| Formula | Method | Remark | Result |
|---|---|---|---|
| reaction [Co(H<sub>2</sub>O)<sub>6</sub>]³⁺ + NH<sub>3</sub> ⇌ [Co(NH<sub>3</sub>)(H<sub>2</sub>O)<sub>5</sub>]³⁺ + H<sub>2</sub>O in aqueous solution | PBE0-D3(BJ)/SMD//B3LYP-D4 with 12 explicit outer waters | the same calculation in ωB97M-V/SMD missed its lab check; the method's mean absolute error on like measurements is 2.2 log units | log10 of the binding constant at 25 °C 9.2 |
| gas-phase reaction SiH3OC(CF3)(CHC(CF3)(O)) → SiHOC(CF3)(CHC(CF3)(O)) + H2 | RPBE//ωB97M-V | the same calculation in ωB97M-V missed its lab check on main-group barriers | activation enthalpy at 298 K (one step) 223.3 kJ/mol |